Simulation summary

We ran harmonic transition-state theory on RPBE//rev-vdW-DF2 on the reaction O2* → 2 O* on Ir(111) precovered with 7.8 CO per nm² (1.03 nm² cell) (remark: any barrier to entering the layer is left out) and found that its decadic logarithm of the reactive sticking coefficient at 300 °C in the absence of blocking by the layer is -3.6.